Simulation summary

According to BEEF-vdW, Ag1 Au2 Cu1 [Pmm2] has a formation energy of 0.00 eV per atom.
At the r2SCAN level, Ge1 O8 Sr1 V2 [C2/m] shows a formation energy of -2.58 eV per atom.
According to PBEsol, Ga2Si2O7 [Fd-3m] has a formation energy of -2.26 eV per atom.
At the TM level, Ag2 Ca1 S2 Se2 Si1 [C2] shows a formation energy of -0.76 eV per atom.
At the r2SCAN level, As1 N4 O4 Sb3 [P1] shows a formation energy of -0.09 eV per atom.
According to HSE06, Al1 Ca2 Si3 [Imm2] (remark: doubtful: it includes the strain energy of another functional's geometry) has a formation energy of -0.35 eV per atom.
According to PBEsol, Ag1 Cu2 Ni1 [P2/m] has a formation energy of 0.14 eV per atom.
At the PBEsol level, Au1 Li2 Zr1 [Pmm2] shows a formation energy of -0.19 eV per atom.
At the MS-PBEl level, Ge1 Pd1 Pt1 [P4/nmm] shows a formation energy of -0.52 eV per atom.
According to PBEsol, Ba1 Ca1 In2 O2 Sr4 [I4/mmm] has a formation energy of -1.34 eV per atom.
At the PBEsol level, As1 Cd1 N1 Zr1 [R-3m] shows a formation energy of -0.75 eV per atom.
At the LDA level, C1 Si1 [P6_3/mmc] shows a formation energy of 0.47 eV per atom. When C1 Si1 (β, cubic, F-43m) is measured, the formation enthalpy is -65.3 kJ/mol (298 K).
At the r2SCAN level, Mn4 S1 Te3 [R3m] (remark: not the ground state) shows a formation energy of -0.64 eV per atom.
According to vdW-DF-cx, In2 Ir1 Mg4 Pt1 [P-6m2] (remark: doubtful: it includes the strain energy of another functional's geometry) has a formation energy of -0.39 eV per atom.
According to SevenNet-0 (machine-learned potential), Al4 As1 B2 P5 [P3m1] has a formation energy of -0.29 eV per atom.
According to PET-OMAD-S (machine-learned potential), HgCd4Se4Te [Imm2] has a formation energy of -0.45 eV per atom.
According to rMS-RPBEl, Cu1 Ti2 W1 [P4/mmm] has a formation energy of -0.07 eV per atom.
According to BEEF-vdW, HfSnSi2CGe3 [Cm] has a formation energy of 0.25 eV per atom.
At the r2SCAN level, Ge3 Hf1 N2 Zr4 [Fmmm] shows a formation energy of -0.38 eV per atom.
According to MS2, Pt1 Ti1 Zr1 [I4mm] (remark: doubtful: it includes the strain energy of another functional's geometry) has a formation energy of -0.69 eV per atom.
According to r2SCAN, H6 K2 Pd1 [Fm-3m] has a formation energy of -0.29 eV per atom.
At the r2SCAN level, Nb4Ru [R-3m] shows a formation energy of -0.21 eV per atom.
At the PBEsol level, B2 Ba1 Er1 O6 [R-3] shows a formation energy of -2.76 eV per atom.
According to SG4, Cs4BeSb2 [R-3m] has a formation energy of -0.30 eV per atom.
At the HSE06 level, F6 K1 Na1 Si1 [P312] shows a formation energy of -3.26 eV per atom.
According to HSE06, Al2 Fe1 Pt1 [P4/mmm] has a formation energy of -0.58 eV per atom.
According to PBEsol, Be5 Cd1 Hg1 S7 [R3m] has a formation energy of -0.80 eV per atom.
At the r²SCAN+D3(BJ) level, S2 Se4 Sn2 Zr1 [C2/m] shows a formation energy of -0.83 eV per atom.
At the r²SCAN+rVV10 level, Cd2 Pb1 Se1 Sn1 Te3 [Pm] shows a formation energy of -0.42 eV per atom.
According to OFR2, Nb2 Sb3 Ta1 [Imm2] (remark: doubtful: it includes the strain energy of another functional's geometry) has a formation energy of -0.14 eV per atom.
At the WC level, Ge2 Pt3 Si1 Ti3 [I-4m2] shows a formation energy of -0.91 eV per atom.
At the HSE06 level, As1 Ga1 In1 P1 [Pmm2] (remark: doubtful: it includes the strain energy of another functional's geometry) shows a formation energy of -0.39 eV per atom.